Relaxed structures from a DFT study of these cases:
- a regular Si-Si bond with added Cl near the interface of nitrided SiO2 on Si(001)
- a regular Si-Si bond near the interface of nitrided SiO2 on Si(001)

They can include metastable forms and reference structures, such as a clean host or a free molecule. Learned potentials proposed many of the starting structures, and made any amorphous part.

A periodic cell (ClH5N9O79Si169, charge -1), relaxed in r2SCAN:
263
Lattice="12.1738 0 0 0 12.1738 0 0.1774 0.0424 29.7856" pbc="T T T"
O 0.749 5.767 0.128
O 4.859 9.851 0.167
O 7.213 2.596 0.296
Si 10.697 11.721 0.339
Si 1.611 0.288 0.373
Si 4.037 5.388 0.548
Si 8.763 3.05 0.554
O 1.297 3.408 0.632
Si 10.774 7.883 0.6
Si 6.358 10.366 0.61
Si 5.782 1.914 0.661
Si 8.493 6.996 0.729
Si 3.416 9.279 0.727
Si 0.079 6.34 1.557
Si 9.793 1.264 1.732
Si 1.414 2.213 1.747
Si 10.944 9.878 1.813
Si 4.857 3.668 1.896
Si 8.615 4.965 1.885
Si 3.76 7.293 1.877
Si 7.349 8.646 1.899
Si 6.105 0.04 1.999
Si 2.419 10.939 1.968
Si 11.644 1.851 3.097
Si 10.564 5.444 3.088
Si 1.841 6.761 3.122
Si 8.027 0.625 3.213
Si 3.082 2.98 3.248
Si 6.739 4.33 3.194
Si 5.559 7.926 3.243
Si 9.162 9.293 3.242
Si 0.595 10.31 3.248
Si 4.241 11.651 3.298
Si 9.857 7.336 4.438
Si 0.038 0.038 4.527
Si 7.382 2.484 4.529
Si 11.06 3.656 4.521
Si 2.434 4.893 4.487
Si 6.151 6.114 4.599
Si 1.253 8.514 4.584
Si 4.899 9.77 4.567
Si 3.706 1.26 4.685
Si 8.577 11.039 4.655
Si 1.84 0.638 5.947
Si 5.58 1.876 5.946
Si 9.21 3.091 5.886
Si 0.665 4.287 5.912
Si 4.274 5.503 5.883
Si 8.031 6.733 5.865
Si 11.598 7.933 5.912
Si 3.086 9.146 5.925
Si 6.721 10.396 5.937
Si 10.428 11.628 5.952
Si 7.381 8.551 7.245
Si 6.142 0.041 7.307
Si 9.807 1.281 7.283
Si 1.265 2.48 7.294
Si 4.924 3.705 7.275
Si 8.604 4.919 7.258
Si 12.213 6.116 7.266
Si 3.695 7.319 7.278
Si 11.019 9.772 7.278
Si 2.476 10.976 7.277
Si 7.987 0.647 8.636
Si 3.103 3.079 8.641
Si 6.758 4.334 8.623
Si 10.408 5.528 8.643
Si 1.859 6.724 8.632
Si 5.55 7.94 8.61
Si 9.184 9.173 8.631
Si 0.668 10.371 8.642
Si 4.299 11.598 8.639
Si 11.617 1.885 8.656
Si 12.232 0.034 9.986
Si 3.679 1.242 9.998
Si 7.37 2.485 9.961
Si 11.026 3.719 10.005
Si 2.492 4.913 9.999
Si 6.157 6.153 10.014
Si 9.784 7.353 10.004
Si 1.267 8.55 10.001
Si 4.936 9.767 9.983
Si 8.586 10.994 10.001
Si 5.533 1.861 11.292
Si 9.186 3.123 11.326
Si 3.107 9.145 11.344
Si 10.423 11.596 11.349
Si 1.856 0.634 11.381
Si 0.687 4.285 11.373
Si 4.305 5.574 11.358
Si 7.975 6.759 11.4
Si 11.608 7.967 11.36
Si 6.754 10.392 11.356
Si 9.841 1.294 12.636
Si 4.929 3.7 12.607
Si 6.137 0.065 12.684
Si 8.573 4.906 12.738
Si 12.245 6.136 12.68
Si 10.996 9.784 12.749
Si 2.472 10.947 12.703
Si 1.256 2.45 12.77
Si 3.724 7.391 12.79
Si 7.364 8.599 12.767
Si 7.999 0.783 13.945
Si 3.179 3.061 14.005
Si 6.677 4.288 14.028
Si 10.466 5.474 14.033
Si 4.296 11.575 14.027
Si 11.573 1.846 14.136
Si 1.85 6.739 14.098
Si 0.674 10.305 14.111
Si 5.564 8.005 14.179
Si 9.184 9.224 14.151
Si 2.518 4.857 15.338
Si 3.789 1.239 15.37
Si 7.407 2.544 15.405
Si 6.138 6.074 15.444
Si 9.78 7.264 15.36
Si 8.537 11.21 15.357
Si 10.931 3.688 15.523
Si 4.965 9.895 15.54
Si 0.093 12.128 15.451
Si 1.197 8.497 15.57
Si 5.785 1.327 16.625
Si 0.847 3.887 16.646
Si 8.811 4.04 16.636
Si 1.881 0.909 16.696
Si 4.168 5.827 16.702
Si 7.989 6.705 16.709
Si 6.606 11.229 16.708
Si 3.192 8.893 16.787
Si 10.338 11.822 16.772
Si 11.4 7.991 16.869
H 10.862 9.376 16.89
O 3.698 7.359 17.031
O 7.276 8.346 16.984
O 1.439 2.427 17.163
Cl 10.768 1.537 17.662
H 5.537 1.846 17.998
O 0.739 4.861 17.953
O 2.274 12.147 17.997
O 8.757 3.545 18.236
O 4.239 5.163 18.203
N 7.155 10.736 18.343
N 9.924 11.025 18.269
Si 7.049 9 18.449
N 3.017 9.49 18.433
O 0.408 10.392 18.434
Si 1.947 10.781 18.812
Si 8.397 6.61 19.011
O 5.564 8.668 18.995
Si 8.455 11.591 19.07
O 8.228 1.06 19.162
Si 11.188 7.379 19.255
Si 11.198 10.439 19.278
O 8.112 8.203 19.417
Si 8.317 2.668 19.504
Si 0.845 5.157 19.532
O 7.154 5.735 19.568
Si 4.076 8.709 19.584
Si 3.806 5.568 19.72
N 9.947 6.135 19.672
O 0.428 6.718 19.751
O 3.682 7.171 19.941
O 6.84 3.156 20.039
O 2.349 4.925 20.071
N 10.977 8.906 20.117
O 11.882 4.261 20.269
O 1.975 11.031 20.411
O 11.297 11.617 20.409
Si 6.525 4.659 20.581
O 8.696 11.157 20.623
Si 10.358 4.715 20.671
O 4.93 4.904 20.687
N 9.383 3.218 20.793
O 4.051 9.593 20.958
Si 10.041 11.612 21.435
Si 2.924 10.548 21.625
Si 10.721 8.93 21.836
O 7.32 4.956 21.973
O 9.822 0.83 22.136
O 10.486 5.273 22.216
Si 9.308 2.342 22.308
O 9.428 8.089 22.311
O 3.479 11.908 22.302
O 10.421 10.42 22.436
O 12.026 8.428 22.661
O 2.159 9.681 22.747
O 7.846 2.203 23.047
O 5.84 0.475 23.096
O 10.375 2.957 23.347
Si 7.017 5.622 23.405
Si 10.976 4.441 23.515
O 5.418 5.509 23.48
Si 4.3 0.29 23.559
O 0.411 4.4 23.607
O 7.386 7.192 23.578
Si 0.96 9.094 23.634
Si 8.712 8.115 23.77
Si 6.982 1.201 23.994
O 2.874 5.235 24.02
O 3.844 1.746 24.152
O 8.382 9.614 24.328
O 7.908 0.043 24.589
O 7.755 4.764 24.569
O 1.462 7.919 24.627
O 0.39 10.279 24.567
Si 1.55 4.621 24.717
Si 4.35 5.413 24.651
H 9.593 7.474 24.74
O 4.138 11.374 24.75
O 10.355 5.012 24.893
O 10.289 11.425 25.081
O 6.175 1.935 25.239
Si 8.734 10.967 25.16
Si 4.617 2.435 25.432
O 4.641 4.058 25.493
O 4.507 6.763 25.53
O 1.867 3.279 25.552
Si 8.965 4.626 25.64
Si 11.67 10.913 25.737
O 1.061 5.635 25.855
O 5.352 9.37 25.898
Si 0.898 7.212 25.968
O 11.502 7.447 26.226
Si 4.345 10.63 26.15
O 9.043 3.129 26.254
Si 5.262 7.844 26.475
O 0.353 12.057 26.487
O 2.967 9.974 26.721
O 8.374 10.745 26.719
O 6.744 7.346 26.801
N 3.762 2.025 26.895
O 8.733 5.644 26.855
O 11.269 9.882 26.91
Si 2.285 2.923 27.077
O 1.704 7.733 27.257
O 9.219 8.193 27.269
Si 10.817 8.405 27.326
O 4.841 11.726 27.256
O 10.792 1.482 27.478
Si 8.155 6.999 27.488
Si 9.388 2.258 27.584
O 1.147 2.022 27.747
Si 2.863 8.713 27.746
Si 12.239 0.841 27.765
H 7.262 1.333 27.778
O 4.301 7.946 27.782
N 8.228 1.039 27.852
Si 4.203 0.832 28.047
O 2.344 4.242 28.044
Si 8.442 11.541 28.126
O 9.535 3.309 28.829
O 11.356 8.093 28.803
O 9.86 11.323 28.904
O 2.942 0.405 28.972
O 5.343 1.473 29.003
O 7.289 10.85 29.025
O 7.936 6.781 29.061
H 5.121 5.628 29.173
O 2.553 9.177 29.248
N 0.209 0.103 29.346
Si 2.097 4.701 29.6

A periodic cell (ClH5N9O79Si169, charge +1), relaxed in r2SCAN:
263
Lattice="12.1738 0 0 0 12.1738 0 0.1774 0.0424 29.7856" pbc="T T T"
O 0.757 5.774 0.132
O 4.867 9.847 0.172
O 7.219 2.591 0.307
Si 10.696 11.73 0.339
Si 1.612 0.29 0.371
Si 4.048 5.388 0.544
Si 8.765 3.056 0.552
O 1.309 3.417 0.638
Si 10.78 7.88 0.599
Si 6.362 10.372 0.611
Si 5.784 1.912 0.66
Si 8.498 6.998 0.728
Si 3.424 9.276 0.729
Si 0.087 6.34 1.559
Si 9.797 1.269 1.731
Si 1.422 2.214 1.742
Si 10.95 9.878 1.806
Si 4.863 3.667 1.893
Si 8.622 4.967 1.884
Si 3.772 7.288 1.876
Si 7.36 8.649 1.898
Si 6.107 0.04 2.003
Si 2.422 10.936 1.965
Si 11.653 1.845 3.092
Si 10.575 5.435 3.085
Si 1.853 6.753 3.12
Si 8.036 0.617 3.208
Si 3.092 2.972 3.242
Si 6.748 4.322 3.188
Si 5.573 7.917 3.237
Si 9.177 9.282 3.241
Si 0.602 10.3 3.242
Si 4.245 11.639 3.294
Si 9.873 7.322 4.435
Si 0.045 0.028 4.519
Si 7.39 2.473 4.521
Si 11.071 3.645 4.519
Si 2.444 4.881 4.478
Si 6.163 6.102 4.59
Si 1.264 8.504 4.579
Si 4.909 9.758 4.559
Si 3.71 1.246 4.675
Si 8.589 11.028 4.65
Si 1.847 0.625 5.938
Si 5.586 1.853 5.929
Si 9.22 3.073 5.877
Si 0.682 4.27 5.907
Si 4.285 5.485 5.868
Si 8.046 6.712 5.853
Si 11.617 7.909 5.911
Si 3.099 9.132 5.916
Si 6.734 10.378 5.927
Si 10.441 11.611 5.948
Si 8.614 4.896 7.249
Si 7.394 8.526 7.228
Si 6.154 0.024 7.292
Si 9.819 1.265 7.273
Si 1.283 2.464 7.292
Si 4.928 3.679 7.252
Si 0.063 6.09 7.268
Si 3.707 7.298 7.261
Si 11.035 9.749 7.269
Si 2.489 10.964 7.262
Si 7.999 0.624 8.621
Si 11.632 1.867 8.643
Si 3.125 3.06 8.642
Si 6.759 4.29 8.595
Si 10.423 5.497 8.631
Si 1.891 6.692 8.635
Si 5.563 7.906 8.587
Si 9.197 9.142 8.612
Si 0.691 10.342 8.626
Si 4.311 11.585 8.622
Si 4.937 9.738 9.941
Si 3.724 1.23 9.998
Si 7.384 2.458 9.951
Si 11.042 3.694 10.002
Si 2.529 4.886 10.02
Si 6.142 6.094 9.976
Si 9.793 7.319 9.986
Si 1.289 8.52 9.99
Si 8.594 10.963 9.972
Si 0.085 12.185 9.955
Si 1.886 0.615 11.344
Si 5.582 1.827 11.322
Si 9.198 3.091 11.317
Si 7.962 6.671 11.332
Si 11.62 7.94 11.336
Si 3.138 9.102 11.328
Si 6.75 10.346 11.307
Si 10.444 11.565 11.299
Si 0.698 4.28 11.37
Si 4.346 5.524 11.404
Si 9.865 1.249 12.596
Si 7.285 8.485 12.642
Si 2.517 10.93 12.648
Si 1.32 2.441 12.729
Si 5.027 3.659 12.681
Si 8.592 4.873 12.734
Si 0.081 6.132 12.689
Si 10.998 9.764 12.703
Si 6.176 12.165 12.685
Si 3.713 7.356 12.813
Si 8.087 0.63 13.941
Si 9.096 9.091 13.946
Si 3.217 3.054 14.006
Si 10.451 5.508 14.035
Si 0.707 10.307 14.032
Si 4.312 11.544 14.02
Si 11.598 1.873 14.052
Si 6.806 4.228 14.14
Si 1.82 6.754 14.134
Si 5.565 7.955 14.182
Si 0.255 0.045 15.287
Si 2.562 4.861 15.328
Si 9.762 7.315 15.341
Si 8.425 10.917 15.269
Si 3.826 1.225 15.357
Si 7.482 2.334 15.42
Si 11.083 3.746 15.436
Si 6.164 6.039 15.508
Si 4.92 9.852 15.544
Si 1.137 8.562 15.58
H 11.339 11.504 16.222
Si 5.796 1.262 16.642
Si 1.943 0.918 16.709
Si 0.935 3.887 16.656
Si 4.165 5.828 16.735
Si 7.926 6.972 16.722
Si 6.551 11.174 16.718
Si 9.353 2.901 16.758
Si 11.257 8.29 16.849
Si 3.14 8.889 16.808
Si 10.145 10.444 16.758
O 3.662 7.356 17.019
O 7.285 8.507 17.027
O 1.458 2.412 17.186
Cl 10.689 1.503 17.584
O 0.755 4.865 17.934
H 5.589 1.802 18.011
O 2.263 12.131 17.993
O 8.735 3.526 18.157
O 4.206 5.173 18.231
N 2.972 9.488 18.449
N 7.112 10.792 18.384
N 9.848 10.907 18.367
Si 7.007 9.074 18.543
O 0.36 10.437 18.483
Si 1.919 10.787 18.843
Si 8.37 6.644 19.021
O 5.521 8.686 18.996
Si 8.421 11.635 19.12
O 8.239 1.107 19.162
Si 11.14 7.47 19.268
O 8.075 8.233 19.449
Si 11.184 10.462 19.386
Si 8.302 2.716 19.524
Si 0.822 5.211 19.506
O 7.129 5.746 19.514
O 0.403 6.785 19.631
Si 4.035 8.732 19.613
Si 3.777 5.593 19.749
N 9.922 6.193 19.657
O 6.824 3.208 20.013
O 3.66 7.196 19.958
O 2.309 4.977 20.085
O 11.853 4.332 20.239
N 10.982 8.939 20.206
O 1.952 11.055 20.431
O 11.227 11.702 20.426
Si 6.507 4.706 20.583
Si 10.344 4.778 20.683
O 4.913 4.937 20.699
O 8.636 11.235 20.681
N 9.363 3.283 20.788
O 4.033 9.633 20.964
Si 9.992 11.671 21.491
Si 2.908 10.585 21.654
O 7.323 5.034 21.947
Si 10.706 8.963 21.925
O 9.802 0.904 22.158
O 10.494 5.338 22.214
Si 9.271 2.41 22.328
O 3.471 11.945 22.306
O 9.402 8.129 22.358
O 10.407 10.474 22.467
O 12.008 8.456 22.732
O 2.143 9.7 22.753
O 7.799 2.256 23.029
O 5.836 0.483 23.118
O 10.338 3.036 23.346
Si 7.006 5.654 23.409
Si 10.977 4.503 23.525
O 5.414 5.483 23.474
Si 4.29 0.314 23.579
O 0.41 4.425 23.598
O 7.335 7.234 23.579
Si 0.971 9.116 23.682
Si 8.656 8.155 23.811
Si 6.972 1.234 24.004
O 2.87 5.251 24.028
O 3.844 1.774 24.161
O 8.342 9.666 24.33
O 7.78 4.799 24.546
O 7.946 0.106 24.578
O 1.494 7.936 24.648
O 0.407 10.303 24.606
Si 1.544 4.636 24.722
Si 4.348 5.425 24.657
H 9.521 7.508 24.789
O 4.104 11.388 24.751
O 10.363 5.076 24.899
O 10.293 11.426 25.095
Si 8.728 11.009 25.172
O 6.172 1.962 25.252
Si 4.611 2.458 25.449
O 4.634 4.079 25.513
O 4.528 6.785 25.511
O 1.857 3.292 25.555
Si 8.975 4.664 25.641
Si 11.674 10.937 25.77
O 1.036 5.647 25.852
O 5.342 9.392 25.886
Si 0.901 7.225 25.98
O 9.06 3.163 26.244
O 11.507 7.497 26.21
Si 4.329 10.642 26.152
Si 5.267 7.867 26.468
O 0.356 12.092 26.496
O 2.957 9.979 26.728
O 8.355 10.779 26.722
O 6.756 7.386 26.793
N 3.755 2.04 26.904
O 8.728 5.675 26.855
O 11.28 9.915 26.952
Si 2.28 2.942 27.083
O 4.834 11.739 27.249
O 1.709 7.725 27.273
O 9.226 8.222 27.284
Si 10.825 8.429 27.337
O 10.791 1.507 27.487
Si 8.157 7.03 27.494
Si 9.389 2.287 27.578
Si 12.238 0.869 27.777
N 8.226 1.07 27.842
H 7.259 1.365 27.764
O 1.146 2.048 27.769
O 4.308 7.953 27.775
Si 2.866 8.714 27.751
Si 4.199 0.841 28.049
O 2.346 4.266 28.041
Si 8.434 11.573 28.131
O 9.528 3.334 28.828
O 11.369 8.081 28.804
O 9.851 11.348 28.908
O 2.94 0.405 28.973
O 5.342 1.474 29.007
O 7.284 10.88 29.031
O 7.933 6.797 29.063
H 5.138 5.63 29.173
O 2.559 9.172 29.256
N 0.207 0.115 29.352
Si 2.104 4.71 29.6

A periodic cell (ClH5N9O79Si169, charge +1), relaxed in r2SCAN:
263
Lattice="12.1738 0 0 0 12.1738 0 0.1774 0.0424 29.7856" pbc="T T T"
O 0.752 5.772 0.131
O 4.863 9.846 0.17
O 7.216 2.59 0.308
Si 10.694 11.723 0.338
Si 1.61 0.288 0.37
Si 4.042 5.385 0.546
Si 8.764 3.051 0.556
O 1.3 3.415 0.642
Si 10.772 7.88 0.602
Si 6.359 10.367 0.609
Si 5.781 1.911 0.661
Si 8.492 6.994 0.733
Si 3.418 9.277 0.726
Si 0.082 6.339 1.557
Si 9.794 1.262 1.734
Si 1.418 2.211 1.744
Si 10.945 9.876 1.812
Si 4.859 3.664 1.896
Si 8.617 4.963 1.889
Si 3.765 7.288 1.875
Si 7.353 8.646 1.902
Si 6.104 0.036 2.002
Si 2.42 10.935 1.968
Si 11.649 1.841 3.096
Si 10.569 5.436 3.088
Si 1.847 6.752 3.122
Si 8.03 0.614 3.212
Si 3.087 2.969 3.245
Si 6.743 4.319 3.193
Si 5.565 7.915 3.241
Si 9.17 9.282 3.247
Si 0.599 10.299 3.246
Si 4.243 11.637 3.298
Si 9.867 7.322 4.441
Si 0.042 0.026 4.524
Si 7.385 2.471 4.527
Si 11.066 3.644 4.52
Si 2.439 4.88 4.482
Si 6.157 6.101 4.596
Si 1.259 8.502 4.583
Si 4.904 9.756 4.566
Si 3.708 1.245 4.681
Si 8.582 11.027 4.657
Si 1.845 0.622 5.943
Si 5.583 1.854 5.939
Si 9.216 3.072 5.881
Si 0.675 4.27 5.91
Si 4.28 5.483 5.875
Si 8.039 6.714 5.861
Si 11.612 7.91 5.917
Si 3.094 9.129 5.924
Si 6.728 10.377 5.936
Si 10.437 11.609 5.953
Si 7.387 8.527 7.241
Si 6.147 0.023 7.303
Si 9.815 1.263 7.279
Si 1.276 2.463 7.293
Si 4.926 3.681 7.265
Si 8.612 4.898 7.253
Si 0.06 6.091 7.273
Si 3.702 7.295 7.271
Si 11.031 9.749 7.276
Si 2.486 10.962 7.271
Si 7.995 0.622 8.629
Si 11.628 1.863 8.649
Si 3.113 3.059 8.645
Si 6.763 4.296 8.606
Si 10.42 5.5 8.637
Si 1.885 6.688 8.646
Si 5.553 7.908 8.601
Si 9.193 9.144 8.622
Si 0.686 10.343 8.636
Si 4.305 11.584 8.637
Si 3.7 1.23 10.005
Si 7.38 2.459 9.956
Si 11.041 3.694 10.002
Si 2.521 4.879 10.031
Si 6.15 6.104 9.992
Si 9.795 7.322 9.995
Si 1.287 8.521 9.998
Si 4.928 9.736 9.962
Si 8.592 10.964 9.986
Si 0.077 12.184 9.969
Si 5.561 1.837 11.309
Si 9.201 3.089 11.317
Si 11.622 7.944 11.346
Si 6.749 10.347 11.322
Si 10.439 11.566 11.319
Si 1.871 0.612 11.369
Si 0.691 4.262 11.385
Si 4.349 5.518 11.402
Si 7.969 6.694 11.356
Si 3.121 9.112 11.351
Si 9.863 1.256 12.612
Si 5.011 3.653 12.689
Si 8.588 4.872 12.727
Si 0.087 6.13 12.688
Si 7.321 8.515 12.692
Si 11.014 9.765 12.726
Si 2.479 10.927 12.692
Si 6.133 12.176 12.664
Si 1.289 2.425 12.766
Si 3.735 7.352 12.802
Si 8.034 0.653 13.894
Si 3.205 3.035 14.019
Si 10.449 5.503 14.02
Si 9.14 9.139 14.013
Si 4.296 11.543 14.026
Si 11.587 1.813 14.111
Si 6.801 4.228 14.135
Si 1.858 6.721 14.111
Si 0.674 10.33 14.106
Si 5.578 7.957 14.187
Si 2.571 4.847 15.343
Si 8.446 11.017 15.282
Si 3.771 1.201 15.376
Si 7.449 2.328 15.416
Si 11.072 3.746 15.43
Si 9.769 7.301 15.351
Si 6.174 6.034 15.504
Si 4.949 9.858 15.54
Si 12.227 12.132 15.492
Si 1.22 8.519 15.55
Si 5.755 1.265 16.646
H 10.897 9.572 16.599
Si 10.33 11.198 16.616
Si 1.871 0.892 16.727
Si 0.924 3.892 16.664
Si 4.185 5.817 16.743
Si 7.927 6.971 16.73
Si 6.568 11.197 16.712
Si 9.311 2.961 16.752
Si 11.409 8.063 16.826
Si 3.189 8.883 16.808
O 3.71 7.352 17.035
O 7.27 8.498 17.021
O 1.439 2.415 17.191
Cl 10.712 1.667 17.701
O 0.744 4.886 17.939
H 5.573 1.813 18.016
O 2.258 12.142 18.027
O 8.664 3.575 18.143
O 4.223 5.163 18.24
N 9.921 11.05 18.282
N 2.998 9.489 18.443
O 0.379 10.396 18.437
N 7.15 10.8 18.364
Si 7.029 9.088 18.532
Si 1.927 10.772 18.837
Si 8.374 6.652 19.026
O 5.548 8.709 19.015
O 8.223 1.133 19.136
Si 8.457 11.666 19.069
Si 11.156 7.463 19.279
Si 11.194 10.49 19.324
O 8.101 8.247 19.435
Si 8.277 2.74 19.511
Si 0.828 5.21 19.519
O 7.134 5.768 19.547
Si 4.056 8.738 19.616
N 9.932 6.197 19.652
O 0.41 6.783 19.676
Si 3.786 5.596 19.752
O 3.673 7.2 19.95
O 6.806 3.22 20.024
O 2.317 4.977 20.083
N 10.958 8.964 20.149
O 11.856 4.327 20.244
O 1.935 11.011 20.431
O 11.287 11.696 20.408
Si 6.505 4.718 20.602
O 8.698 11.235 20.615
Si 10.345 4.78 20.68
O 4.913 4.952 20.718
N 9.353 3.297 20.768
O 4.04 9.632 20.97
Si 10.034 11.685 21.45
Si 2.903 10.57 21.656
Si 10.699 8.984 21.881
O 7.324 5.024 21.968
O 9.819 0.917 22.109
O 10.49 5.341 22.211
Si 9.268 2.413 22.305
O 9.397 8.149 22.322
O 3.452 11.939 22.303
O 10.413 10.489 22.44
O 12.008 8.47 22.672
O 2.155 9.683 22.765
O 7.801 2.243 23.008
O 5.825 0.485 23.098
O 10.331 3.036 23.33
Si 7.008 5.654 23.425
Si 10.969 4.502 23.522
O 5.413 5.509 23.482
Si 4.282 0.309 23.57
O 0.401 4.427 23.602
O 7.364 7.227 23.589
Si 0.953 9.109 23.661
Si 8.681 8.161 23.792
Si 6.964 1.23 23.985
O 2.864 5.248 24.023
O 3.834 1.767 24.156
O 8.356 9.665 24.322
O 7.933 0.099 24.563
O 7.764 4.786 24.563
O 1.444 7.919 24.632
O 0.385 10.297 24.58
Si 1.54 4.634 24.723
Si 4.339 5.427 24.657
H 9.575 7.523 24.749
O 4.114 11.383 24.745
O 10.348 5.069 24.896
O 10.288 11.443 25.084
O 6.167 1.962 25.233
Si 8.726 11.012 25.163
Si 4.607 2.454 25.44
O 4.629 4.076 25.502
O 4.503 6.783 25.521
O 1.854 3.288 25.553
Si 8.967 4.655 25.649
Si 11.663 10.932 25.754
O 1.041 5.642 25.86
O 5.34 9.384 25.892
Si 0.881 7.218 25.981
Si 4.33 10.64 26.149
O 11.486 7.466 26.228
O 9.06 3.155 26.25
Si 5.253 7.861 26.475
O 0.352 12.074 26.494
O 2.954 9.983 26.722
O 8.355 10.781 26.714
O 6.737 7.365 26.801
N 3.756 2.037 26.899
O 8.722 5.668 26.861
O 11.259 9.899 26.922
Si 2.278 2.934 27.08
O 4.834 11.738 27.247
O 1.692 7.741 27.262
O 9.205 8.217 27.28
Si 10.805 8.421 27.335
O 10.79 1.496 27.484
Si 8.142 7.021 27.498
Si 9.39 2.278 27.584
Si 2.854 8.721 27.748
Si 12.236 0.855 27.773
H 7.259 1.362 27.787
O 1.145 2.034 27.76
O 4.291 7.954 27.78
N 8.225 1.064 27.851
Si 4.199 0.84 28.047
O 2.34 4.255 28.044
Si 8.434 11.565 28.129
O 9.531 3.326 28.833
O 11.35 8.098 28.806
O 9.853 11.337 28.904
O 2.94 0.405 28.973
O 5.341 1.474 29.005
O 7.285 10.867 29.028
O 7.925 6.792 29.069
H 5.131 5.627 29.175
O 2.55 9.181 29.253
N 0.206 0.108 29.351
Si 2.098 4.705 29.601
